Simulation summary

crystal, symmetry, system, functional, result
Hg₂SO₄, P2/c, p-type conduction, r²SCAN with spin–orbit coupling, Seebeck coefficient α for a doping density of 1e+18/cm³ at 300 K 433 μV K⁻¹; Seebeck coefficient α for a doping density of 1e+19/cm³ at 300 K 240 μV K⁻¹; Seebeck coefficient α for a doping density of 1e+20/cm³ at 300 K 86 μV K⁻¹; Seebeck coefficient α for a doping density of 1e+21/cm³ at 300 K 23 μV K⁻¹
NbO₂, P2₁/c, electrons as charge carriers, HSE06 with spin–orbit coupling, Seebeck coefficient α for a doping density of 1e+18/cm³ at 300 K -675 μV K⁻¹; Seebeck coefficient α for a doping density of 1e+19/cm³ at 300 K -477 μV K⁻¹; Seebeck coefficient α for a doping density of 1e+20/cm³ at 300 K -278 μV K⁻¹; Seebeck coefficient α for a doping density of 1e+21/cm³ at 300 K -80 μV K⁻¹
Zn₂AlO₂N, Cmc2₁, electrons as charge carriers, HSE06 with spin–orbit coupling, Seebeck coefficient α for a doping density of 1e+18/cm³ at 300 K -335 μV K⁻¹; Seebeck coefficient α for a doping density of 1e+19/cm³ at 300 K -153 μV K⁻¹; Seebeck coefficient α for a doping density of 1e+20/cm³ at 300 K -42 μV K⁻¹
BaGa2Te4, Cccm, holes, HSE06 with spin–orbit coupling, Seebeck coefficient α for a doping density of 1e+18/cm³ at 300 K 462 μV K⁻¹; Seebeck coefficient α for a doping density of 1e+19/cm³ at 300 K 276 μV K⁻¹; Seebeck coefficient α for a doping density of 1e+20/cm³ at 300 K 132 μV K⁻¹; Seebeck coefficient α for a doping density of 1e+21/cm³ at 300 K 42 μV K⁻¹